Calculated properties

According to PBE+D3(BJ), aluminum at the germanium position (AlGe) in GeS₄Sn (space group I4₁/a, No. 88) (on 1 of 10 sublattice sites) has a substitution energy E_sub of -0.94 eV.
At the MACE-MPA-0 (machine-learned potential) level, strontium at the yttrium position (SrY) in yttrium hexaboride (space group Pm3̄m, No. 221) (on 1 of 8 sublattice sites) shows a substitution energy E_sub of -0.28 eV.
At the rev-vdW-DF2 level, In substituting for Sn (site 2 of 2) in SnSi2Ge3 (space group P1) (1 in 4) (remark: doubtful: it includes the strain energy of another functional's geometry) shows a substitution energy E_sub of 0.32 eV.
According to PET-MAD-S 1.6 (machine-learned potential), lithium at the palladium position (LiPd) in L11 PdPt (on 1 of 16 sublattice sites) has a substitution energy E_sub of -1.85 eV.
At the DFT (PBE) level, nitrogen at the oxygen position (NO) (next to 1 Sc and 2 Ta) in scandium tantalate (space group I4̄m2, No. 119) (on 1 of 20 sublattice sites) (remark: doubtful: it includes the strain energy of another functional's geometry) shows a substitution energy E_sub of 5.10 eV.
According to DFT (PBEsol), niobium at the titanium position (NbTi) in hafnium titanium sulfide (HfTiS₄) (space group P3̄m1, No. 164) (on 1 of 4 sublattice sites) (remark: doubtful: it includes the strain energy of another functional's geometry) has a substitution energy E_sub of 0.94 eV.
At the DFT (PBEsol) level, Cd substituting for Sn in Cu3Sn (space group P63/mmc) (1 in 6) (remark: doubtful) shows a substitution energy E_sub of 0.32 eV.
According to PET-OMat-S (machine-learned potential), Mg substituting for Sc (site 3 of 3) in Sc7AlN8 (space group Cmmm) (1 in 14) has a substitution energy E_sub of 3.00 eV.
At the DFT (PBE) level, gallium at the nickel position (GaNi) (site 1 of 2) in intermetallic PtNi₃Al₄ (space group P4/mmm, No. 123) (on 1 of 12 sublattice sites) (remark: doubtful) shows a substitution energy E_sub of 1.75 eV.
At the DFT (LDA) level, iron at the nickel position (FeNi) (site 2 of 2) in cobalt nickel silicide (CoNi₃Si₈) (space group Pmmm, No. 47) (on 1 of 6 sublattice sites) shows a substitution energy E_sub of -0.55 eV.
According to DFT (PBEsol), silicon at the phosphorus position (SiP) (site 3 of 4) in AsNb₂P₂Ta (space group Cm, No. 8) (on 1 of 12 sublattice sites) (remark: doubtful: it includes the strain energy of another functional's geometry) has a substitution energy E_sub of 1.43 eV.
According to DFT (PBE), Se substituting for I in CsCl-type RbI (space group Pm-3m) (1 in 16) has a substitution energy E_sub of 2.48 eV.
At the DFT (PBE) level, mercury at the silver position (HgAg) in sodium silver oxide (Na₃AgO) (space group R3̄m, No. 166) (on 1 of 7 sublattice sites) (remark: doubtful: it includes the strain energy of another functional's geometry) shows a substitution energy E_sub of -0.60 eV.
According to DFT (LDA), phosphorus at the tellurium position (PTe) (site 4 of 4) in Ge₄SeSnTe₄ (space group Cm, No. 8) (on 1 of 12 sublattice sites) (remark: doubtful: it includes the strain energy of another functional's geometry) has a substitution energy E_sub of 0.41 eV.
At the DFT (PBEsol) level, arsenic at the silicon position (AsSi) in GeSiTa₆ (space group Pm3̄, No. 200) (on 1 of 4 sublattice sites) shows a substitution energy E_sub of 0.34 eV.
According to PBE+D3, lead at the indium position (PbIn) in CuPt-type AlInP₂ (on 1 of 7 sublattice sites) (remark: doubtful: it includes the strain energy of another functional's geometry) has a substitution energy E_sub of 1.63 eV.